Simulation summary

## Ti₄C₂GeSn (P6̄m2)
HSE06 results
density of states N(E) averaged over approximately E_F ± 0.2 eV: 0.310 states/eV per atom

## Nb2B (R3m), on the lattice of Zr2B
HISS results
density of states N(E) averaged over approximately E_F ± 0.2 eV: 0.662 states/eV per atom